Simulation summary

Crystal; Space group; Case; Functional; Result
Pt9RhSc2; P4/mmm; -; r2SCAN meta-GGA; "mean Bader basin volume (Sc) 9.0 Å³; mean Bader basin volume (Rh) 13.7 Å³; mean Bader basin volume (Pt) 17.2 Å³"
AcSiBO5; P3121; -; r2SCAN shifted to the HSE06 gap; "onset of direct absorption at 1 per μm 7.75 eV; calculated onset above band gap 0.79 eV; onset of direct absorption at 10 per μm 8.51 eV; direct absorption at 589 nm 0.00 per μm; efficiency of an ideal solar cell 0.5 μm thick by direct absorption 0.0 %"
AlNiFe2; Immm; -; r2SCAN meta-GGA; "electrons per atom (filled shells, Fe 3d) 6.7; band centre from the Fermi level (filled shells, Fe 3d) -2.71 eV; electrons per atom (filled shells, Ni 3d) 8.9; band centre from the Fermi level (filled shells, Ni 3d) -2.44 eV; electrons per atom (filled shells, Al 3p) 2.6; band centre from the Fermi level (filled shells, Al 3p) -4.04 eV"
Sr3RhSb2; Pnma; 121Sb Mössbauer spectrum; r2SCAN+rVV10; mean isomer shift against InSb 1.51 mm/s